Relaxed structures from a DFT study of a free-standing (100) film of 5 cation layers cut from antipolar orthorhombic (Pbca) HfO2; indexed on a 10.0 × 5.2 × 5.0 Å cell, bare

They can include metastable forms, forms that only their symmetry keeps from distorting, and reference structures, such as a clean host or a free molecule. Many lattices were held, and may come from another functional. Learned potentials proposed many of the starting structures, and made any amorphous part.

A film (10 Hf and 20 O atoms), relaxed in r2SCAN+rVV10:
30
Lattice="5.0416 0 0 0 5.2154 0 0 0 26.1" pbc="T T F"
O 0.355 1.522 7.001
O 2.718 4.157 7.264
Hf 4.195 0.245 7.935
Hf 1.528 2.792 8.116
O 2.921 1.484 8.799
O 5.038 3.911 9.025
O 0.296 1.259 9.542
O 2.378 3.726 9.92
Hf 3.919 2.473 10.483
Hf 1.174 5.054 10.832
O 2.521 1.283 11.581
O 4.742 3.966 11.773
O 4.983 1.406 11.958
O 2.165 4.124 12.494
Hf 3.693 0.17 13.153
Hf 1.237 2.435 13.182
O 3.003 1.902 14.086
O 0.496 0.606 14.153
O 0.443 3.258 14.837
O 3.046 4.529 14.955
Hf 1.145 4.964 15.846
Hf 3.664 2.808 15.869
O 2.426 1.286 16.684
O 4.957 1.265 16.696
O 2.367 3.755 17.312
O 4.889 3.975 17.27
Hf 3.578 0.297 18.098
Hf 1.059 2.227 18.126
O 1.92 0.737 19.09
O 4.435 1.774 19.099

A film (10 Hf and 20 O atoms), relaxed in r2SCAN+rVV10:
30
Lattice="5.0416 0 0 0 5.2154 0 0 0 26.6" pbc="T T F"
O 4.193 1.147 7.007
O 1.916 3.686 7.347
Hf 0.363 2.43 7.919
Hf 3.073 5.099 8.155
O 1.588 1.118 8.67
O 4.637 3.99 9.064
O 4.273 1.464 9.578
O 2.341 4.358 10.083
Hf 0.691 0.298 10.485
Hf 3.509 2.914 10.858
O 1.884 1.736 11.252
O 0.026 4.005 11.798
O 4.608 1.328 12.16
O 2.754 3.607 12.736
Hf 1.095 2.449 13.101
Hf 3.939 5.057 13.499
O 2.28 1 13.864
O 0.426 3.936 14.439
O 5.009 1.398 14.802
O 3.151 4.345 15.348
Hf 1.526 0.307 15.742
Hf 4.344 2.906 16.114
O 2.693 1.752 16.516
O 0.762 4.072 17.022
O 0.397 1.383 17.535
O 3.448 3.725 17.93
Hf 1.961 2.492 18.445
Hf 4.672 5.038 18.68
O 3.118 1.078 19.251
O 0.842 3.755 19.593
